[HSE06 on r2SCAN geometries] a-InGaZnO4 obtained at a quenching rate of 270 K ps⁻¹, O atom (bonded to 1 In, 1 Ga and 1 Zn; 4.00 Å from the defect) at interstitial H (charge -1; as a hydroxyl; nearest metals Zn at 2.5 Å, In at 2.7 Å, Ga at 2.9 Å, In at 3.0 Å and In at 3.0 Å) (remark: such values missed their lab check; a learned potential made the glass; it may ionize in a larger cell; metals trap two of the electrons, and in HSE06 such forms are almost never as stable as charge +1): ¹⁷O quadrupole coupling constant (C_Q) = 5.58 MHz